First-principles data

| Formula | Space group | Method | Net moment [μB/atom] |
|---|---|---|---|
| Cl2LiNa | R-3m, No. 166 | r²SCAN | 0.00 |